DFT results

r2SCAN shifted to the HSE06 gap predicts that Ca4CdF10 (space group R-3m) has a refractive index at 589 nm (across c) of 1.50 and a refractive index at 589 nm (along c) of 1.49.

r2SCAN shifted to the HSE06 gap gives ErNaS₂ (space group R3̄m) a refractive index at 589 nm (across c) of 2.34 and a refractive index at 589 nm (along c) of 2.20.